Simulation summary

Crystal  Symmetry  Case  Method  Mean outward shift of the defect site's first shell of neighbours [Å]  Largest shift of a host atom [Å]
LaBiAl2O6  R3  neutral Bi-on-Al antisite (site 2 of 2), 40-atom cell  HSE06  0.249  0.466
tetragonal Cs$_4$Cl$_3$Br  I4/mmm, no. 139  neutral Cl-site vacancy (site 1 of 2), 32-atom host supercell  PBEsol  0.041  0.056
trigonal In$_4$Ga$_4$P$_3$As$_5$  P3m1, no. 156  neutral In-on-As antisite defect (site 3 of 5), 48-atom host supercell  r2SCAN  0.114  0.250
monoclinic HfGe$_3$Si$_2$N$_8$  C2/m, no. 12  neutral Hf-on-Ge antisite defect (6-fold site), 28-atom host supercell  r2SCAN  0.103  0.120